DFT results

## Lu<sub>3</sub>ScAu<sub>4</sub>Sn<sub>4</sub> (P-43m)
PBE results
polycrystalline shear modulus in the Voigt-Reuss-Hill approximation: 41.81 GPa
E<sub>VRH</sub>: 107.9 GPa
highest Γ-point phonon frequency of the simulation cell: 200.7 cm⁻¹
ΔE<sub>mix</sub> vs. F-43m ScAuSn and F-43m LuAuSn: 2.014 meV atom⁻¹
Voigt-Reuss-Hill Poisson ratio ν<sub>VRH</sub>: 0.290
longitudinal sound velocity v<sub>l</sub> (polycrystalline): 3.673 km/s

## ordered Al<sub>0.5</sub>In<sub>0.5</sub>P (P-4m2)
r2SCAN results
polycrystalline shear modulus in the Voigt-Reuss-Hill approximation: 42.27 GPa
E<sub>VRH</sub>: 107.8 GPa
ΔE<sub>mix</sub> vs. F-43m AlP and F-43m InP: 14.39 meV atom⁻¹
Voigt-Reuss-Hill Poisson ratio ν<sub>VRH</sub>: 0.275
longitudinal sound velocity v<sub>l</sub> (polycrystalline): 6.069 km/s
v<sub>t</sub> (polycrystal): 3.382 km/s

## Sc2InAl3N6 (P31m)
PET-OMat-S+D3(BJ) (machine-learned potential) results
polycrystalline shear modulus in the Voigt-Reuss-Hill approximation: 68.62 GPa
E<sub>VRH</sub>: 179.9 GPa
elastic stiffness constant C<sub>11</sub>: 253.4 GPa
elastic stiffness constant C<sub>12</sub>: 102.5 GPa
elastic stiffness constant C<sub>13</sub>: 109.9 GPa
elastic stiffness constant C<sub>33</sub>: 277.5 GPa

## ScPb<sub>2</sub>NbO<sub>6</sub> (Amm2)
PBE results
polycrystalline shear modulus in the Voigt-Reuss-Hill approximation: 40.15 GPa
E<sub>VRH</sub>: 104.7 GPa

## ordered HgSe<sub>0.25</sub>S<sub>0.75</sub> (Pmm2)
PBEsol results
remark: doubtful
polycrystalline shear modulus in the Voigt-Reuss-Hill approximation: 13.98 GPa
E<sub>VRH</sub>: 38.81 GPa
Voigt-Reuss-Hill Poisson ratio ν<sub>VRH</sub>: 0.388
longitudinal sound velocity v<sub>l</sub> (polycrystalline): 3.146 km/s
v<sub>t</sub> (polycrystal): 1.348 km/s
Debye temperature Θ<sub>D</sub> from the average sound velocity: 152.4 K

## HfSn<sub>3</sub>C<sub>4</sub> (P-43m)
PET-OMat-S (machine-learned potential) results
polycrystalline shear modulus in the Voigt-Reuss-Hill approximation: 61.73 GPa
E<sub>VRH</sub>: 158.8 GPa
highest Γ-point phonon frequency of the simulation cell: 677.7 cm⁻¹
ΔE<sub>mix</sub> vs. F-43m HfC and F-43m SnC: 76.17 meV atom⁻¹

## Mg<sub>2</sub>TiGeO<sub>6</sub> (R3)
rigid-ion Morse (force field) results
polycrystalline shear modulus in the Voigt-Reuss-Hill approximation: 84.61 GPa
E<sub>VRH</sub>: 218.7 GPa
highest Γ-point phonon frequency of the simulation cell: 830.9 cm⁻¹
ΔE<sub>mix</sub> vs. R-3 MgGeO<sub>3</sub> and R-3 MgTiO<sub>3</sub>: 3.220 meV atom⁻¹
Voigt-Reuss-Hill Poisson ratio ν<sub>VRH</sub>: 0.292
longitudinal sound velocity v<sub>l</sub> (polycrystalline): 8.191 km/s

## CoNi2Si4Ge2 (Imm2)
MACE-MPA-0 (machine-learned potential) results
polycrystalline shear modulus in the Voigt-Reuss-Hill approximation: 48.33 GPa
E<sub>VRH</sub>: 130.7 GPa
highest Γ-point phonon frequency of the simulation cell: 339.7 cm⁻¹
ΔE<sub>mix</sub> vs. Immm CoNi<sub>2</sub>Si<sub>6</sub> and Immm CoNi<sub>2</sub>Ge<sub>6</sub>: 29.14 meV atom⁻¹
Voigt-Reuss-Hill Poisson ratio ν<sub>VRH</sub>: 0.352
longitudinal sound velocity v<sub>l</sub> (polycrystalline): 6.102 km/s